We ran DFT (r2SCAN) on intermetallic CePuAl$_{4}$ (F$\bar{4}$3m) and found that its reflectance (λ = 450 nm) is 56 %, its reflectance (λ = 550 nm) is 54 %, its reflectance (λ = 633 nm) is 56 % and its reflectance (λ = 650 nm) is 56 %.